HSE06 predicts that MgLa2Zn3Al4 (space group P-4m2) has a near-Fermi-level density of states (DOS, window half-width ≈ 0.2 eV) of 0.254 states/eV per atom, a modulus of rigidity (Hill average) of 49.66 GPa, a Young's modulus (Voigt–Reuss–Hill average) of 119.7 GPa, a c$_{11}$ of 127.4 GPa, a c$_{12}$ of 26.38 GPa and a c$_{13}$ of 47.62 GPa.
rev-vdW-DF2 predicts that HfZr4 (space group Immm) (remark: doubtful: the cells may differ in a second way, such as a distortion that only some of them made, so their differences needn't come from the stated change) has a near-Fermi-level density of states (DOS, window half-width ≈ 0.2 eV) of 0.929 states/eV per atom.
HSE06 predicts that trigonal ordered Zr$_{0.5}$Hf$_{0.5}$S$_{1.5}$Te$_{0.5}$ (space group No. 156) (biaxially strained by -1% in the (0001) plane) has a near-Fermi-level density of states (DOS, window half-width ≈ 0.2 eV) of 0.189 states/eV per atom.
PBEsol predicts that NbPdGeSi (space group Pmn21) has a near-Fermi-level density of states (DOS, window half-width ≈ 0.2 eV) of 0.773 states/eV per atom.
HISS gives orthorhombic W$_2$RuCu (space group No. 65) a near-Fermi-level density of states (DOS, window half-width ≈ 0.2 eV) of 0.360 states/eV per atom.
TASK predicts that rhombohedral Ba$_2$Rh$_2$Zn (space group No. 166) ((0001) biaxial strain, ε$_∥$ = -2.4%, ε$_⊥$ = 0) (remark: doubtful) has a near-Fermi-level density of states (DOS, window half-width ≈ 0.2 eV) of 0.572 states/eV per atom.
optB88-vdW gives tetragonal La$_3$FeSb (space group No. 99) a near-Fermi-level density of states (DOS, window half-width ≈ 0.2 eV) of 0.842 states/eV per atom.
r2SCAN gives B2 RhIn (biaxially strained by +0.8% in the (110) plane) a near-Fermi-level density of states (DOS, window half-width ≈ 0.2 eV) of 0.575 states/eV per atom, a ⟨v$_F$⟩ of 4.192 10⁵ m/s, an energy relative to the unstrained structure of 1.541 meV per atom and an average in-plane normal stress (+ tensile, − compressive) of 1.819 GPa.
vdW-DF-cx gives orthorhombic La$_2$PtGa (space group No. 38) a near-Fermi-level density of states (DOS, window half-width ≈ 0.2 eV) of 1.082 states/eV per atom and a ⟨v$_F$⟩ of 2.464 10⁵ m/s.
vdW-DF3-opt2 predicts that orthorhombic TaW$_5$ (space group No. 65) has a near-Fermi-level density of states (DOS, window half-width ≈ 0.2 eV) of 0.391 states/eV per atom.
r2SCAN predicts that IrPtCuAl (space group F-43m) has a near-Fermi-level density of states (DOS, window half-width ≈ 0.2 eV) of 0.336 states/eV per atom, a ⟨v$_F$⟩ of 6.590 10⁵ m/s, a ħω_p (directional average) of 5.769 eV and a bulk resistivity × MFP, directional mean of 11.47 10⁻¹⁶ Ω m².
TASK predicts that tetragonal PdNiGe (space group No. 129) (under uniaxial strain of +0.5% in the [110] direction) has a near-Fermi-level density of states (DOS, window half-width ≈ 0.2 eV) of 0.151 states/eV per atom.
HSE06 gives hexagonal IrPd (space group No. 187) a near-Fermi-level density of states (DOS, window half-width ≈ 0.2 eV) of 1.264 states/eV per atom, a ⟨v$_F$⟩ of 3.613 10⁵ m/s, a modulus of rigidity (Hill average) of 53.28 GPa, a Young's modulus (Voigt–Reuss–Hill average) of 150.5 GPa, a c$_{11}$ of 410.0 GPa and a c$_{12}$ of 238.0 GPa.
r2SCAN predicts that tetragonal YNi$_2$GeP (space group No. 107) (same cell size and shape as YRu$_2$GeP) has a near-Fermi-level density of states (DOS, window half-width ≈ 0.2 eV) of 0.443 states/eV per atom, a ħω_p (directional average) of 4.783 eV, a Drude ħω_p (ab-plane component) of 4.241 eV, a c-axis Drude plasma frequency of 5.715 eV, a bulk resistivity × MFP, directional mean of 12.91 10⁻¹⁶ Ω m² and a bulk resistivity × MFP, basal plane of 15.22 10⁻¹⁶ Ω m².
LDA+SOC gives tetragonal RuCu$_2$ (space group No. 139) a near-Fermi-level density of states (DOS, window half-width ≈ 0.2 eV) of 0.815 states/eV per atom and a ⟨v$_F$⟩ of 4.126 10⁵ m/s.
HSEsol predicts that cubic Lu$_2$AgSn (space group No. 225) (same cell size and shape as Y$_2$AgSn) has a near-Fermi-level density of states (DOS, window half-width ≈ 0.2 eV) of 0.683 states/eV per atom and a ⟨v$_F$⟩ of 5.012 10⁵ m/s.
AM05 gives orthorhombic Mg$_5$Y (space group No. 65) a near-Fermi-level density of states (DOS, window half-width ≈ 0.2 eV) of 0.605 states/eV per atom.
OFR2 predicts that orthorhombic WRu$_2$Ir (space group No. 40) has a near-Fermi-level density of states (DOS, window half-width ≈ 0.2 eV) of 0.636 states/eV per atom.
PBEsol gives monoclinic Lu$_3$HfPd$_4$ (space group No. 8) (under uniaxial strain of +1.6% in the [001] direction, other dimensions fixed) a near-Fermi-level density of states (DOS, window half-width ≈ 0.2 eV) of 0.584 states/eV per atom, an energy relative to the unstrained structure of 2.722 meV per atom and a uniaxial stress (tension positive) of 2.639 GPa.
HSE06 predicts that orthorhombic IrNiSi$_2$ (space group No. 26) has a near-Fermi-level density of states (DOS, window half-width ≈ 0.2 eV) of 0.224 states/eV per atom, a modulus of rigidity (Hill average) of 101.0 GPa, a Young's modulus (Voigt–Reuss–Hill average) of 261.2 GPa, a Hill-averaged Poisson ratio of 0.292, an aggregate compressional wave velocity V$_P$ of 5.921 km s⁻¹ and a transverse sound velocity v$_t$ of the polycrystalline aggregate of 3.207 km s⁻¹.
HSE06 predicts that TaNi2In (space group Fm-3m) has a near-Fermi-level density of states (DOS, window half-width ≈ 0.2 eV) of 0.346 states/eV per atom, a ⟨v$_F$⟩ of 5.374 10⁵ m/s, a modulus of rigidity (Hill average) of 71.49 GPa, a Young's modulus (Voigt–Reuss–Hill average) of 190.8 GPa, a c$_{11}$ of 246.5 GPa and a c$_{12}$ of 165.2 GPa.
AM05 predicts that hcp Ru (space group P63/mmc) (+2% uniaxial strain along [1-100]) has a near-Fermi-level density of states (DOS, window half-width ≈ 0.2 eV) of 0.777 states/eV per atom, a ⟨v$_F$⟩ of 6.639 10⁵ m/s, an energy relative to the unstrained structure of 8.633 meV per atom and a uniaxial stress (tension positive) of 10.47 GPa.
mBEEF predicts that hexagonal SrZnAg (space group No. 187) (same cell size and shape as SrAuAg) has a near-Fermi-level density of states (DOS, window half-width ≈ 0.2 eV) of 0.616 states/eV per atom.
HISS predicts that tetragonal La$_2$AuAl$_7$ (space group No. 99) (remark: doubtful: the average over energy may be far from the value at the Fermi level itself, and can even change the other way) has a near-Fermi-level density of states (DOS, window half-width ≈ 0.2 eV) of 0.285 states/eV per atom.